DFT results

According to PBEsol+DMFT at 600 K with a fixed double counting, paramagnetic, La12Co6Sn [Im-3] (double counting: fixed, bands: pbesol, kelvin: 600) has a DMFT spectral gap in the paramagnetic state of 0.0 eV, an effective mass enhancement from dynamical mean-field theory of 1.21, a DMFT Sommerfeld coefficient per mole of formula units of 25.3 mJ/(mol K²), a largest long-time local moment (z component, paramagnetic DMFT) of 0.18 μ_B and a largest equal-time local moment ⟨m_z²⟩^(1/2) from dynamical mean-field theory (DMFT) of 1.44 μ_B.
According to r2SCAN+DMFT at 600 K, paramagnetic, Bi2Ru2O7 [Fd-3m] (double counting: following, bands: r2scan, kelvin: 600) has a DMFT spectral gap in the paramagnetic state of 0.0 eV, a largest long-time local moment (z component, paramagnetic DMFT) of 0.81 μ_B and a largest equal-time local moment ⟨m_z²⟩^(1/2) from dynamical mean-field theory (DMFT) of 1.72 μ_B.
Measurements on V3In (A15, Pm-3n) find a band gap of 0 eV (a metal, no gap). According to PBEsol+DMFT at 600 K with a fixed double counting, paramagnetic, V3In [Pm-3n] (double counting: fixed, bands: pbesol, kelvin: 600) has a DMFT spectral gap in the paramagnetic state of 0.0 eV, an effective mass enhancement from dynamical mean-field theory of 1.51, a DMFT Sommerfeld coefficient per mole of formula units of 32.3 mJ/(mol K²), a largest long-time local moment (z component, paramagnetic DMFT) of 0.56 μ_B and a largest equal-time local moment ⟨m_z²⟩^(1/2) from dynamical mean-field theory (DMFT) of 1.99 μ_B.
According to PBEsol+DMFT at 600 K with a fixed double counting, paramagnetic, Ni6Pt5 [P1] has a DMFT spectral gap in the paramagnetic state of 0.0 eV, an effective mass enhancement from dynamical mean-field theory of 1.68, a DMFT Sommerfeld coefficient per mole of formula units of 98.0 mJ/(mol K²), a largest equal-time local moment ⟨m_z²⟩^(1/2) from dynamical mean-field theory (DMFT) of 1.07 μ_B and a largest long-time local moment (z component, paramagnetic DMFT) of 0.36 μ_B.
According to PBEsol+DMFT at 600 K with a fixed double counting, paramagnetic, Mn3NiSi4 [P21] (double counting: fixed, bands: pbesol, kelvin: 600) has a DMFT spectral gap in the paramagnetic state of 0.0 eV, an effective mass enhancement from dynamical mean-field theory of 1.86, a DMFT Sommerfeld coefficient per mole of formula units of 37.5 mJ/(mol K²), a largest long-time local moment (z component, paramagnetic DMFT) of 0.82 μ_B and a largest equal-time local moment ⟨m_z²⟩^(1/2) from dynamical mean-field theory (DMFT) of 2.04 μ_B.
At the r2SCAN+DMFT at 600 K with a fixed double counting, paramagnetic level, LaFe2GeC [Cmcm] (double counting: fixed, bands: r2scan, kelvin: 600) shows a DMFT spectral gap in the paramagnetic state of 0.0 eV, a largest long-time local moment (z component, paramagnetic DMFT) of 0.77 μ_B and a largest equal-time local moment ⟨m_z²⟩^(1/2) from dynamical mean-field theory (DMFT) of 1.94 μ_B.
According to r2SCAN+DMFT at 600 K with a fixed double counting, paramagnetic, Ti2VMn2C2 [I4/mmm] (double counting: fixed, bands: r2scan, kelvin: 600) has a DMFT spectral gap in the paramagnetic state of 0.0 eV, a largest long-time local moment (z component, paramagnetic DMFT) of 0.82 μ_B and a largest equal-time local moment ⟨m_z²⟩^(1/2) from dynamical mean-field theory (DMFT) of 2.11 μ_B.
According to r2SCAN+DMFT at 600 K with a fixed double counting, paramagnetic, Co3NiSi8 [Pm-3m] has a DMFT spectral gap in the paramagnetic state of 0.0 eV, an effective mass enhancement from dynamical mean-field theory of 1.07, a DMFT Sommerfeld coefficient per mole of formula units of 8.4 mJ/(mol K²), a largest equal-time local moment ⟨m_z²⟩^(1/2) from dynamical mean-field theory (DMFT) of 1.23 μ_B and a largest long-time local moment (z component, paramagnetic DMFT) of 0.03 μ_B.
According to r2SCAN+DMFT at 600 K with a fixed double counting, paramagnetic, Ni3IrSb8 [P2/m] has a DMFT spectral gap in the paramagnetic state of 0.0 eV, an effective mass enhancement from dynamical mean-field theory of 1.08, a largest equal-time local moment ⟨m_z²⟩^(1/2) from dynamical mean-field theory (DMFT) of 0.99 μ_B and a largest long-time local moment (z component, paramagnetic DMFT) of 0.05 μ_B.
According to r2SCAN+DMFT at 600 K with a fixed double counting, paramagnetic, Co2GaAs [P21] (double counting: fixed, bands: r2scan, kelvin: 600) has a DMFT spectral gap in the paramagnetic state of 0.0 eV, an effective mass enhancement from dynamical mean-field theory of 1.40, a DMFT Sommerfeld coefficient per mole of formula units of 2.2 mJ/(mol K²), a largest long-time local moment (z component, paramagnetic DMFT) of 0.13 μ_B and a largest equal-time local moment ⟨m_z²⟩^(1/2) from dynamical mean-field theory (DMFT) of 1.40 μ_B.
According to PBEsol+DMFT at 600 K with a fixed double counting, paramagnetic, NiPd [P4/nmm] has a DMFT spectral gap in the paramagnetic state of 0.0 eV, an effective mass enhancement from dynamical mean-field theory of 2.10, a DMFT Sommerfeld coefficient per mole of formula units of 28.4 mJ/(mol K²), a largest equal-time local moment ⟨m_z²⟩^(1/2) from dynamical mean-field theory (DMFT) of 1.07 μ_B and a largest long-time local moment (z component, paramagnetic DMFT) of 0.50 μ_B.
At the r2SCAN+DMFT at 600 K with a fixed double counting, paramagnetic level, gamma′-Fe3PtN (double counting: fixed, bands: r2scan, kelvin: 600) shows a DMFT spectral gap in the paramagnetic state of 0.0 eV, a largest long-time local moment (z component, paramagnetic DMFT) of 1.72 μ_B and a largest equal-time local moment ⟨m_z²⟩^(1/2) from dynamical mean-field theory (DMFT) of 2.36 μ_B.